DFT results

According to vdW-DF-cx, a neutral Hf-on-Al antisite (site 2 of 4) in Sc3HfAl8 (space group Cm) (36-atom cell) has a D(E) averaged from about 0.4 eV below to about 0.4 eV above EF of 0.587 states/eV per atom.
At the PBEsol level, a neutral La vacancy (site 1 of 2) in La8Sb5Te (space group I-4) (28-atom cell) shows a D(E) averaged from about 0.4 eV below to about 0.4 eV above EF of 0.879 states/eV per atom.
At the LDA level, a substitutional In impurity at the Si site (site 4 of 7) in GeSi7C7Sn (space group No. 156) (1 in 21) shows a D(E) averaged from about 0.4 eV below to about 0.4 eV above EF of 0.076 states/eV per atom.
At the v2-sregTM level, SrAuAl (space group No. 62) shows a D(E) averaged from about 0.4 eV below to about 0.4 eV above EF of 0.473 states/eV per atom.
At the r2SCAN level, FeSi-type PtAl shows a D(E) averaged from about 0.4 eV below to about 0.4 eV above EF of 0.224 states/eV per atom.
At the HISS level, neutral antisite Ta on the In sublattice in Ta3In (space group No. 223) (32-atom cell) shows a D(E) averaged from about 0.4 eV below to about 0.4 eV above EF of 0.875 states/eV per atom.
At the PBEsol level, neutral antisite Rh on the Au sublattice (5-fold site) in Ca2RhAu3Ga4 (space group No. 115) (30-atom cell) shows a D(E) averaged from about 0.4 eV below to about 0.4 eV above EF of 0.434 states/eV per atom.
At the PBEsol level, a substitutional W impurity at the Hf site (3-fold site) in Sc2Hf3N4 (space group No. 164) (1 in 12) shows a D(E) averaged from about 0.4 eV below to about 0.4 eV above EF of 0.295 states/eV per atom.